First-principles data

## AgCu2Al (P4mm, No. 99), (110) facet, 10.9 Å slab
PBEsol results
E_vac − E_F: 4.71 eV

## YZn3, (001) film, ~10 Å thick
PBEsol results
E_vac − E_F: 3.31 eV

## V4Rh5, (100) film, about 8 Å thick ({110} on the underlying cubic axes), with Ru for the outermost Rh
HSE12 results
E_vac − E_F: 3.84 eV

## GdCd2 (P6/mmm, No. 191), (11-20) facet, 4.9 Å slab
LDA+U+SOC results
E_vac − E_F: 4.05 eV

## Zr5Ti4Ir4 (I4/m, No. 87), (110) facet, 14.9 Å slab
r2SCAN+SOC results
E_vac − E_F: 3.44 eV

## VAl12 (Im-3, No. 204), (001) facet, 7.5 Å slab
PBEsol results
E_vac − E_F: 4.15 eV

## Mn2FeAl3 (P4/mmm), (101) surface, 10.8 Å film
PBEsol results
E_vac − E_F: 4.19 eV

## TaNi2Al (Fm-3m), (110) surface, 6.3 Å film
PBEsol results
E_vac − E_F: 4.49 eV

## ZrNb2N (P4/nmm, No. 129), (100) facet, 6.6 Å slab
MS0 results
E_vac − E_F: 3.41 eV

## TaMoS4 (Pmma, No. 51), sheet, layer number N = 1
r²SCAN results
E_vac − E_F: 6.11 eV

## Ta2Ni2GeSi (Pmc2_1, No. 26), (010) facet, 21.2 Å slab
PBEsol results
E_vac − E_F: 4.35 eV

## BaRhIn2 (Cmcm, No. 63), (001) facet, 16.0 Å slab
rMS-RPBEl results
E_vac − E_F: 3.43 eV

## Ir3Co4 (R3m, No. 160), (11-20) facet, 6.6 Å slab
PBEsol results
E_vac − E_F: 4.69 eV

## Mg4NiAu2 (R-3m, No. 166), (10-10) facet, 5.2 Å slab
HSE06 results
E_vac − E_F: 3.71 eV

## Zr4Al (I4/m), (110) surface, 9.9 Å film
PBEsol results
E_vac − E_F: 3.42 eV

## TiCoGe (Pnma), (100) surface, 12.3 Å film
LDA results
E_vac − E_F: 3.05 eV